Computed values

crystal & space group & system & experiment & theory & remark & result \\
\hline
ordered Ta0.5Nb0.5Pd2 & C2/m, #12 & - & - & RPA@r2SCAN & - & mixing energy relative to TaPd2 and NbPd2 in the Immm structure -11.39 meV/atom \\
AlB2-type zirconium diboride & - & +1.5% shear strain between [0001] and [1-100] & - & GGA-PBEsol & - & density of states within about 0.2 eV of the Fermi energy 0.109 states/eV per atom; direction-averaged ρλ 22.53 10⁻¹⁶ Ω m²; E_strain 1.866 meV/atom; shear stress 3.968 GPa \\
MoGe2C3 & P3m1, #156 & - & - & PET-OMat-S (machine-learned potential) & - & elastic stiffness constant C44 74.13 GPa; Poisson's ratio (Voigt–Reuss–Hill average) 0.278; longitudinal wave speed c_L in a polycrystal 6.967 km/s; shear sound speed (polycrystalline) 3.866 km/s; Debye characteristic temperature from elastic data 552.6 K \\
HfNb2N & P4/nmm & - & - & AM05 & - & calculated bandgap energy 0.00 eV \\
lead(IV) sulfide (PbS2) & I4/mcm, #140 & - & - & GGA-PBEsol & - & elastic stiffness constant C44 29.91 GPa; Poisson's ratio (Voigt–Reuss–Hill average) 0.319; longitudinal wave speed c_L in a polycrystal 3.770 km/s; shear sound speed (polycrystalline) 1.942 km/s; Debye characteristic temperature from elastic data 228.1 K \\
Bi3GaO & Pm-3m & - & - & r²SCAN & - & V/N 24.4 Å3/atom \\
LaAcCs2Se2S2 & P2/m, #10 & - & - & B3PW91 & doubtful: it includes the strain energy of another functional's geometry & mixing energy relative to Cs2AcLaS4 and Cs2AcLaSe4 in the P2/m structure 12.40 meV/atom \\
Ru-Ni compound Ru2Ni & P-3m1, #164 & +2.4% biaxial strain in the (0001) plane, other dimensions held & - & MS2 & - & density of states within about 0.2 eV of the Fermi energy 1.435 states/eV per atom; mean magnitude of the group velocity on the Fermi surface 3.531 10⁵ m/s; E_strain 30.82 meV/atom; average in-plane stress (tensile positive) 15.42 GPa \\
hafnium oxide (HfO2) & Pca21, #29 & -2% biaxial strain in the (001) plane & unstrained HfO2 (monoclinic, P21/c): highest zone-centre phonon 774 cm⁻¹ (highest Raman-active mode, Raman spectroscopy) & GGA-PBEsol & without LO-TO splitting & highest phonon wavenumber at q = 0 (without LO–TO splitting) 756 cm^-1 \\
V2Zr2CN & P2/m, #10 & - & - & GGA-PBEsol & - & minimum optical phonon frequency ω_min at the Γ point (imaginary modes negative) 157.6 cm^-1; electron-phonon mass enhancement parameter λ 0.364; electronic mean free path at T = 300 K 4.062 nm \\
Mg-Ru-Ir-Al compound MgRuIrAl & F-43m, #216 & - & - & PET-OMat-S (machine-learned potential) & - & V/N 14.3 Å3/atom \\
Mg-Co-Zn-Cd compound Mg2CoZn2Cd & C2/m, #12 & - & - & r²SCAN & - & density of states within about 0.2 eV of the Fermi energy 0.323 states/eV per atom; spin polarization near the Fermi level -35.52 %; largest atomic spin magnetic moment 1.569 Bohr magnetons \\